Calculated properties

Compound  Symmetry  Functional  Result
NbW3  Immm  SevenNet-0 (machine-learned potential)  shear modulus (Hill average) 51.49 GPa; Young's modulus (Hill average) 146.0 GPa; Poisson's ratio (Hill average) 0.418; longitudinal speed of sound in a polycrystal 4.760 km/s; transverse speed of sound in a polycrystal 1.788 km/s; elastic Debye temperature 236.8 K
PtAuAg2  P4mm  EAM (force field)  shear modulus (Hill average) 36.04 GPa; Young's modulus (Hill average) 98.92 GPa; elastic constant C11 211.7 GPa; elastic constant C12 91.03 GPa; elastic constant C13 111.5 GPa; elastic constant C33 136.0 GPa
Pb3CdTe4 (lead cadmium telluride)  Pmmm, #47  DFT-PBEsol  shear modulus (Hill average) 23.32 GPa; Young's modulus (Hill average) 59.91 GPa; highest zone-centre vibration of the computed cell 114.2 cm⁻¹; Poisson's ratio (Hill average) 0.284; longitudinal speed of sound in a polycrystal 3.087 km/s; transverse speed of sound in a polycrystal 1.695 km/s
AlIn3P3Sb  Cm, #8  SevenNet-l3i5 (machine-learned potential)  shear modulus (Hill average) 27.60 GPa; Young's modulus (Hill average) 71.05 GPa; Poisson's ratio (Hill average) 0.287; Vickers hardness (empirical estimate) 4.167 GPa; longitudinal speed of sound in a polycrystal 4.542 km/s; transverse speed of sound in a polycrystal 2.481 km/s
K3TaSe3S  Cm  PET-OMAD-S (machine-learned potential)  shear modulus (Hill average) 8.78 GPa; Young's modulus (Hill average) 22.72 GPa; Poisson's ratio (Hill average) 0.294; longitudinal speed of sound in a polycrystal 2.847 km/s; transverse speed of sound in a polycrystal 1.538 km/s; elastic Debye temperature 161.5 K
Ba3HfSn2O9  P-3m1  DFT-PBEsol  shear modulus (Hill average) 98.09 GPa; Young's modulus (Hill average) 243.9 GPa; elastic constant C11 287.2 GPa; elastic constant C12 92.04 GPa; elastic constant C13 95.71 GPa
Ag2MgSiS3Se  Cm  DFT-PBEsol  shear modulus (Hill average) 17.01 GPa; Young's modulus (Hill average) 46.84 GPa; Poisson's ratio (Hill average) 0.377; longitudinal speed of sound in a polycrystal 4.528 km/s; transverse speed of sound in a polycrystal 2.011 km/s
Ti6In2O  Fm-3m  DFT-PBEsol  shear modulus (Hill average) 57.31 GPa; Young's modulus (Hill average) 151.1 GPa; elastic constant C11 173.1 GPa; elastic constant C12 121.3 GPa; elastic constant C44 96.80 GPa; Poisson's ratio (Hill average) 0.318
MoRu2RhAl2  P4mm  PET-OMat-S (machine-learned potential)  shear modulus (Hill average) 99.04 GPa; Young's modulus (Hill average) 257.8 GPa; elastic constant C11 328.0 GPa; elastic constant C12 127.5 GPa; elastic constant C13 189.1 GPa; elastic constant C33 282.0 GPa
Sc2YN3 (scandium yttrium nitride)  Immm, #71  DFT-PBEsol  shear modulus (Hill average) 145.2 GPa; Young's modulus (Hill average) 348.7 GPa; Poisson's ratio (Hill average) 0.201; longitudinal speed of sound in a polycrystal 8.819 km/s; transverse speed of sound in a polycrystal 5.395 km/s; elastic Debye temperature 769.2 K
BiCd2P3Si2  C2, #5  MACE-MPA-0 (machine-learned potential)  shear modulus (Hill average) 16.52 GPa; Young's modulus (Hill average) 45.24 GPa; Poisson's ratio (Hill average) 0.370; longitudinal speed of sound in a polycrystal 4.014 km/s; transverse speed of sound in a polycrystal 1.826 km/s; elastic Debye temperature 211.2 K
titanium orthosilicate  I-4m2, #119  MACE-MPA-0 (machine-learned potential)  shear modulus (Hill average) 87.87 GPa; Young's modulus (Hill average) 231.0 GPa; elastic constant C11 315.6 GPa; elastic constant C12 147.2 GPa; elastic constant C13 160.2 GPa; elastic constant C33 297.7 GPa